* bare Cu(111), reaction Ru(chd)(CO)3 → RuC8H7O2* + H* + CO* (in which further bonds part too; Ru(chd)(CO)3 = tricarbonyl(1,3-cyclohexadiene)ruthenium), 0.88 nm² cell, gas at 10 Pa: transition-state theory on rev-vdW-DF2//r2SCAN+rVV10 (remark: this method missed its lab check on sticking probabilities; a lower, reacted state exists; other bonds change too; with estimated vibrations) log10 of the reverse rate constant in s⁻¹ (250 °C) -0.1
* gas-phase reaction Ge(dmamp)2 + H2O → Ge(OH)(dmamp) + Hdmamp, dmamp: 1-dimethylamino-2-methyl-2-propoxo: ωB97M-V//PBE0-D3(BJ) (remark: not checked against measurements) reaction enthalpy at 298 K 20.1 kJ/mol, Gibbs energy of reaction at 298 K and 1 bar 4 kJ/mol, Gibbs energy of reaction at 500 K and 1 bar -8 kJ/mol, Gibbs energy of reaction at 700 K and 1 bar -20 kJ/mol
* (Ti_WV_Se) pair in suspended monolayer 2H-WSe2: rev-vdW-DF2 (remark: not checked against measurements) binding energy (positive if they attract) (between neutral defects) 0.10 eV
* neutral Ar atom interacting with a neutral Au atom in vacuum, lowest electronic state found, head-on collision, vs. center-of-mass energy: scalar-relativistic CCSD(T) (remark: not checked against measurements) distance of closest approach (at 1000 eV) 0.620 Å
* clean (010) face of orthorhombic NiSi (Pnma, shortest axis b), surface Ni atom (bonded to 4 Si, and to Cl and Hf of the adsorbate; 0.3 Å above the adsorbate-free surface's top heavy atom) beside intact adsorbed HfCl4, θ = 0.89 nm⁻²: r2SCAN+rVV10 (remark: the thin slab distorts; the surface is metastable, as it has a lower form) shortest bond length Ni-Si 2.25 Å, longest bond length Ni-Si 2.35 Å, bond length Ni-Cl (to the adsorbate) 2.34 Å, bond length Ni-Hf (to the adsorbate) 3.07 Å
* gaseous SbH2(SiMe3)⁺, doublet, cation of: dihydrido(trimethylsilyl)antimony: ωB97X-D3(BJ) Hirshfeld charge on the Sb atom 0.48 e, Hirshfeld charge on each lone H on the central Sb 0.02 e, Hirshfeld charge on the trimethylsilyl ligand 0.49 e, Hirshfeld spin population on the Sb atom 0.81, Hirshfeld spin population on each lone H on the central Sb 0.02, Hirshfeld spin population on the trimethylsilyl ligand 0.15
* wet-etch step in which H3PO4 and H3O⁺ in water jointly break the Si-O bond of the SiO2 cluster model Si(OSiH3)2F-OSiH3, 3 extra explicit H2O, [preassociated etchant] = 1 M, associative mechanism: LC-ωPBE-D3(BJ)/SMD//B3LYP-D4 (remark: this method missed its lab check) Gibbs energy barrier at 25 °C (largest rise from the reactants or any minimum reached first) 57.1 kJ/mol, log10 of the Eyring rate per bond in s⁻¹ (25 °C, 1 mol/L of preassociated etchant) 2.8
* amorphous phase of In-Ga-Zn-O with 1:1:4 cation stoichiometry, O atom (neighbours Zn at 2.02 Å (which has 3 O), In at 2.05 Å (4 O), In at 2.07 Å (5 O); 2.37 Å from the defect) at an O vacancy holding two H (charge +1; as two H on metals; the missing O was bonded to 1 In and 3 Zn; nearest metals Zn at 1.8 Å, Zn at 1.9 Å, Zn at 2.1 Å, In at 2.6 Å and Ga at 3.2 Å): HSE06 on r2SCAN geometries (remark: a learned potential made the glass; this form is never the stable one in HSE06) net s spin on the atom (in its PAW sphere) 0.006 electrons, net p spin on the atom (in its PAW sphere) 0.086 electrons
* dissociative electron attachment to gas-phase WH2F yielding F⁻ and WH2: B2GP-PLYP-D3(BJ)//ωB97X-D3(BJ) (remark: not checked against measurements) thermochemical threshold energy at 0 K 2.50 eV
* monoclinic (P21/c) ZrO2 with Ti on 6.25% of the cation sites, clamped to the polar phase's (001) plane at -3% biaxial strain, in its own lowest orientation, one quasi-random Zr30Ti2O64 cell: r2SCAN+rVV10 effective coordination number of Ti 5.8, mean bond length of Ti 1.990 Å, effective coordination number of Zr 6.6, mean bond length of Zr 2.113 Å, effective coordination number of O 3.3, mean bond length of O 2.104 Å
* a-TiO2 with a surface OH coverage of 4.1 per nm², MoCl5 adsorbed on a full inhibitor layer of ethanol (bound by EtOH + OH* → C2H5O* + H2O; 4.1 per nm²), less one molecule per cell,, 1.46 nm² supercell: transition-state theory on rev-vdW-DF2//r2SCAN+rVV10 (remark: not checked against measurements; one patch of a glass that a learned potential made; with estimated vibrations) Arrhenius activation energy of molecular desorption (400 °C) 1.21 eV, log10 of the rate constant of molecular desorption in s⁻¹ (250 °C) 6.9, log10 of the rate constant of molecular desorption in s⁻¹ (400 °C) 9.5, log10 of the rate constant of molecular desorption in s⁻¹ (550 °C) 11.2
* amorphous-phase GeO2, reaction Ge-O + HF → Ge-F + H-O of one molecule with one Ge-O bond, at one 1.76 Å bond picked as typical, with the attacked Ge bonded to O at 1.74, O at 1.76, O at 1.76 and O at 1.77 Å, and the leaving O to 2 Ge at an angle of 126° to the bond, before the molecule comes: r2SCAN+rVV10 (remark: a learned potential made the glass) Bader charge of the attacked Ge 2.49 e, Bader charge of the leaving O -1.25 e
* In2O3 with an amorphous structure, O atom (bonded to 3 In; 2.89 Å from the defect) at interstitial H (charge -1; as H on metal; nearest metals In at 1.8 Å, In at 1.9 Å, In at 2.8 Å, In at 2.9 Å and In at 3.5 Å): LAK on r2SCAN geometries (remark: such values missed their lab check; a learned potential made the glass; usually not the lowest form at this charge; the sign means little, as η is near 1) quadrupole coupling C_Q of ¹⁷O -3.70 MHz
* MgO (Fm-3m), in tension along [110], other stresses relaxed: r2SCAN stiffness of the softest long-wavelength acoustic wave (at 15% tensile strain) 8.8 GPa
* HBr adsorbed on bare Pt(111), coverage 0.94 per nm², reacted: split into Br (on Pt) and H (on Pt), 1 Br-H bond opened: rev-vdW-DF2 shortest bond from adsorbate H to surface Pt 1.56 Å
* antipolar Pbca-Hf0.5Zr0.5O2 with 3.12% of the host cations replaced by lutetium and 3.12% by tantalum, 0 GPa, Hf15Zr15LuTaO64 quasirandom supercell, single configuration: HSE06 on r2SCAN+rVV10 geometries (remark: not checked against measurements) energy relative to the polar Pca21 phase -10.6 meV per formula unit
* non-crystalline Si3N4 with 4.3 surface NH2 and 4.3 surface NH per square nanometer, tetrakis(dimethylamido)hafnium adsorbed on a full inhibitor layer of methanesulfonic acid (bound by MeSO3H + NH2* → CH3SO3* + NH3; 3.4 per nm²), less one molecule per cell,, 1.16 nm² supercell: r2SCAN+rVV10 (remark: one patch of a glass that a learned potential made; the slab has a lower form) shortest distance from the molecule's Hf to an inhibitor's O 2.48 Å, height of the precursor's Hf above the undisturbed layer's top heavy atom 1.4 Å, net Bader charge of the adsorbed molecule 0.02 e
* host-network oxygen near the interface of a-In3GaZn2O8 covered by a-HfO2, 0.7 Å into the amorphous In3GaZn2O8 from interface 2, total charge +1, reaction: O-H → H on another O, sought towards the channel's middle: HISS (remark: one path at one site in one model; the end is hardly a minimum; not checked against measurements) reverse barrier 0.03 eV, reaction energy (final less initial state) 0.28 eV
* amorphous In-Ga-O with In:Ga = 1:5, O atom (neighbours Ga at 1.85 Å (which has 3 O), Ga at 1.86 Å (4 O), Ga at 1.97 Å (5 O); 2.99 Å from the defect) at an O vacancy (charge +1; the missing O was bonded to 4 Ga; nearest metals Ga at 1.9 Å, Ga at 2.2 Å, Ga at 2.3 Å, Ga at 2.4 Å and Ga at 3.5 Å): r2SCAN (remark: not checked against measurements; a learned potential made the glass; it may ionize in a larger cell; this form is never the stable one in HSE06) isotropic ¹⁷O hyperfine coupling -65.6 MHz, principal ¹⁷O hyperfine value (smallest in size) -58.6 MHz, principal ¹⁷O hyperfine value (middle in size) -58.9 MHz, principal ¹⁷O hyperfine value (largest in size) -79.4 MHz
* SiO2-covered Si(001) (model #2), O atom (bonded to 2 Si at 1.61 to 1.63 Å with an angle of 140°; 1.9 Å from the defect's centre; 0.3 Å into the amorphous SiO2 from the interface) at an O vacancy with added H (charge +1; 1.3 Å into the Si from the interface) in a stack: PBEsol ΔSCF on HSE06 geometries (remark: atoms' shifts narrowly missed their lab check; one small model of the interface) core-level O 1s binding-energy shift (relative to the same atom without the defect) 0.59 eV, initial-state part of the O 1s shift (relative to the same atom without the defect) 0.87 eV, final-state (screening) part of the O 1s shift (relative to the same atom without the defect) -0.28 eV
* H/Ru(0001) (θ = 1 ML, fcc hollows), aniline adsorbed, 1.01 nm² supercell: transition-state theory on rev-vdW-DF2//r2SCAN+rVV10 (remark: not checked against measurements) Arrhenius activation energy of molecular desorption (250 °C) 0.57 eV, log10 of the rate constant of molecular desorption in s⁻¹ (150 °C) 9.8, log10 of the rate constant of molecular desorption in s⁻¹ (250 °C) 11.1, log10 of the rate constant of molecular desorption in s⁻¹ (350 °C) 12.0, log10 of the rate constant of molecular desorption in s⁻¹ (450 °C) 12.6
* ordered Hf0.5Zr0.5O2 (Pc, No. 7), F_O-H_i complex, polar orthorhombic phase, Hf and Zr in alternate (001) planes, charge +1, spin 1/2, on the O site with 1 Hf and 2 Zr at a mean 2.11 Å, about C1 symmetry, nucleus: O with 2 Zr at 2.02 to 2.22 Å and 1 Hf at 2.08 Å, 2.22 Å from the atom with the most spin: r2SCAN on HSE06 geometries (remark: this charge is never the stable one) quadrupole coupling eQVzz/h of ¹⁷O 1.36 MHz, net spin on the atom (in its Voronoi cell) 0.053 electrons
* 2 QL α-In2Se3 film (octahedral sides in, tetrahedral sides out) sheared from AbBcA BaCcB to AbBcA CbAaC stacking order, out-of-plane pressure of 0.5 GPa, stacking labeled bottom to top, anions in uppercase: LDA (remark: the same calculation in r2SCAN+rVV10 missed its lab check; a layer's own planes slip at some shifts, so it may keep its form only by symmetry) width of a shear domain wall (Frenkel-Kontorova model) 2.74 nm
* neutral Ru atom interacting with a neutral Rh atom in vacuum, lowest electronic state obtained, classical binary collision, repulsive part of the potential only, energy in the centre-of-mass frame: scalar-relativistic CCSD(T) (remark: not checked against measurements; less sure, as one determinant describes the pair poorly) momentum-transfer cross section (at 100 eV) 4.46 Å², momentum-transfer cross section (at 300 eV) 3.02 Å², momentum-transfer cross section (at 1000 eV) 1.80 Å², momentum-transfer cross section (at 3000 eV) 0.982 Å²